{"compound": "Si3N4", "system": "primary N recoil, beta-Si3N4, struck atom on a threefold rotation axis, 3 bonds to Si, simulation box of 182 atoms at 0 K, pushed away from one bonding partner at approx. 3° to the bond line, 58° from the vector to a bonded atom, polar angle 92° from c, N atom 2.5 Å ahead and 1.2 Å off the recoil line", "method": "r2SCAN molecular dynamics", "remark": "not checked against measurements; from the kinematics of one head-on collision with a free atom", "threshold H ion energy for any lasting displacement damage [eV]": 65.5, "threshold He ion energy for any lasting displacement damage [eV]": 23.7, "threshold B ion energy for any lasting displacement damage [eV]": 16.7, "threshold F ion energy for any lasting displacement damage [eV]": 16.8, "threshold Ar ion energy for any lasting displacement damage [eV]": 21.3, "threshold As ion energy for any lasting displacement damage [eV]": 30.9}
{"compound": "Ge", "space_group": "No. 227", "system": "primary Ge recoil, PKA bonded to 4 Ge, 144-atom supercell, T = 0 K, recoil about 3° off [-1-1-1] and 69° from the direction to a bonded neighbor, impact parameter 2.1 Å with the Ge atom 4.2 Å ahead", "method": "r2SCAN molecular dynamics", "remark": "not checked against measurements; from the kinematics of one head-on collision with a free atom", "threshold H ion energy for any lasting displacement damage [eV]": 176, "threshold He ion energy for any lasting displacement damage [eV]": 48.1, "threshold B ion energy for any lasting displacement damage [eV]": 21.1, "threshold F ion energy for any lasting displacement damage [eV]": 14.5, "threshold Ar ion energy for any lasting displacement damage [eV]": 10.4, "threshold As ion energy for any lasting displacement damage [eV]": 9.52}
{"compound": "SiC", "space_group": "No. 186", "system": "primary C recoil, 4H polytype, PKA on one of the inequivalent sites with 4 Si nearest neighbors, 192-atom supercell at 0 K, recoil toward a bonded neighbor about 3° off that bond axis, 3° from the closest bond direction, 68° from the c axis, impact parameter 0.1 Å with the Si atom 1.9 Å ahead", "method": "r2SCAN molecular dynamics", "remark": "not checked against measurements; from the kinematics of one head-on collision with a free atom", "threshold H ion energy for any lasting displacement damage [eV]": 143, "threshold He ion energy for any lasting displacement damage [eV]": 54.7, "threshold B ion energy for any lasting displacement damage [eV]": 41.1, "threshold F ion energy for any lasting displacement damage [eV]": 43.2, "threshold Ar ion energy for any lasting displacement damage [eV]": 57.7, "threshold As ion energy for any lasting displacement damage [eV]": 86.1}
{"compound": "AlN", "space_group": "No. 186", "system": "primary N recoil, wurtzite, coordinated by 4 Al, 192-atom supercell at 0 K, recoil direction about 3° from [0001] and 69° from the direction to a bonded neighbor, impact parameter 0.2 Å with the Al atom 3.1 Å ahead", "method": "r2SCAN molecular dynamics", "remark": "not checked against measurements; from the kinematics of one head-on collision with a free atom", "threshold H ion energy for any lasting displacement damage [eV]": 283, "threshold He ion energy for any lasting displacement damage [eV]": 102, "threshold B ion energy for any lasting displacement damage [eV]": 72.0, "threshold F ion energy for any lasting displacement damage [eV]": 72.5, "threshold Ar ion energy for any lasting displacement damage [eV]": 92.1, "threshold As ion energy for any lasting displacement damage [eV]": 133}
{"compound": "Si", "space_group": "No. 227", "system": "primary Si recoil, PKA coordinated by 4 Si, 144-atom supercell, 0 K, recoil direction [1 0.31 -0.38], 56° from the direction to a bonded neighbor, impact parameter 0.2 Å with the Si atom 4.5 Å ahead", "method": "r2SCAN molecular dynamics", "remark": "not checked against measurements; may be too low, as the damage wasn't relaxed; from the kinematics of one head-on collision with a free atom", "threshold H ion energy for any lasting displacement damage [eV]": 123, "threshold He ion energy for any lasting displacement damage [eV]": 37.6, "threshold B ion energy for any lasting displacement damage [eV]": 20.4, "threshold F ion energy for any lasting displacement damage [eV]": 17.0, "threshold Ar ion energy for any lasting displacement damage [eV]": 16.9, "threshold As ion energy for any lasting displacement damage [eV]": 20.7}